Task: estimate the r2SCAN+rVV10 result for cubic CsSnCl3 (Pm-3m).
Answer: mean atoms-in-molecules (AIM) charge on Cs 0.90 e, mean atoms-in-molecules (AIM) charge on Sn 1.33 e and mean atoms-in-molecules (AIM) charge on Cl -0.74 e

Task: estimate the r2SCAN result for intermetallic Zr3MnGa3 (#12).
Answer: mean atoms-in-molecules (AIM) charge on Zr 1.36 e, mean atoms-in-molecules (AIM) charge on Mn -0.12 e and mean atoms-in-molecules (AIM) charge on Ga -1.32 e

Task: estimate the r2SCAN result for intermetallic LaPtCuAl2 (#129).
Answer: mean atoms-in-molecules (AIM) charge on La 1.57 e, mean atoms-in-molecules (AIM) charge on Pt -3.20 e, mean atoms-in-molecules (AIM) charge on Cu -1.33 e and mean atoms-in-molecules (AIM) charge on Al 1.48 e

Q: What does r2SCAN give for Sc5TiNi6 (Immm)?
A: The mean atoms-in-molecules (AIM) charge on Sc is 1.48 e, the mean atoms-in-molecules (AIM) charge on Ti is 1.33 e and the mean atoms-in-molecules (AIM) charge on Ni is -1.46 e.

Q: What does r2SCAN give for OsSbSe (#14)?
A: The mean atoms-in-molecules (AIM) charge on Os is -0.13 e, the mean atoms-in-molecules (AIM) charge on Sb is 0.51 e and the mean atoms-in-molecules (AIM) charge on Se is -0.38 e.

Task: estimate the r2SCAN result for intermetallic YPt4Zn (#216).
Answer: mean atoms-in-molecules (AIM) charge on Y 1.87 e, mean atoms-in-molecules (AIM) charge on Pt -0.58 e and mean atoms-in-molecules (AIM) charge on Zn 0.46 e

Task: estimate the r2SCAN result for the calcium plutonium nitride Ca3PuN4 (#12).
Answer: mean atoms-in-molecules (AIM) charge on Ca 1.45 e, mean atoms-in-molecules (AIM) charge on Pu 2.07 e and mean atoms-in-molecules (AIM) charge on N -1.61 e

Q: What does r2SCAN+U give for Cr3TeO8 (#186)?
A: The mean atoms-in-molecules (AIM) charge on Cr is 1.94 e, the mean atoms-in-molecules (AIM) charge on Te is 3.39 e and the mean atoms-in-molecules (AIM) charge on O is -1.15 e.

Task: estimate the r2SCAN+U result for the magnesium manganese titanium oxide Mg14MnTiO16 (#47).
Answer: mean atoms-in-molecules (AIM) charge on Mg 1.74 e, mean atoms-in-molecules (AIM) charge on Mn 1.46 e, mean atoms-in-molecules (AIM) charge on Ti 1.52 e and mean atoms-in-molecules (AIM) charge on O -1.71 e

Task: estimate the r2SCAN+rVV10 result for Rb3Ag2MgBr9 (P-3m1).
Answer: mean atoms-in-molecules (AIM) charge on Rb 0.88 e, mean atoms-in-molecules (AIM) charge on Ag 0.67 e, mean atoms-in-molecules (AIM) charge on Mg 1.71 e and mean atoms-in-molecules (AIM) charge on Br -0.63 e

Q: What does r2SCAN give for the barium strontium oxide Ba3Sr4O7 (#71)?
A: The mean atoms-in-molecules (AIM) charge on Ba is 1.46 e, the mean atoms-in-molecules (AIM) charge on Sr is 1.55 e and the mean atoms-in-molecules (AIM) charge on O is -1.51 e.

Task: estimate the r2SCAN+rVV10 result for Ba2GeTe5 (#8).
Answer: mean atoms-in-molecules (AIM) charge on Ba 1.44 e, mean atoms-in-molecules (AIM) charge on Ge 0.31 e and mean atoms-in-molecules (AIM) charge on Te -0.64 e